Simulation summary

formula & symmetry & functional & heat of formation [eV per atom] \\
\hline
Na2Be5Zn3P6 & Cm & PBEsol & -0.26 \\